First-principles data

Compound, Space group, Case, Functional, Result
Y3Sc4N7, R3m, "Sr substituting for Y (site 3 of 3), 1 in 9", r²SCAN, a 3.314 angstrom; lattice constant c 56.94 angstrom; mean dopant–neighbour distance over the 6 closest atoms 2.527 angstrom; per-atom volume change ΔV/V0 1.022 %
Ga1 In3 N4, Pm, "aluminum atom occupying a gallium lattice site, 1 in 4", PBEsol, a 5.568 angstrom; b 3.428 angstrom; lattice constant c 5.971 angstrom; mean dopant–neighbour distance over the 4 closest atoms 1.939 angstrom; per-atom volume change ΔV/V0 -0.529 %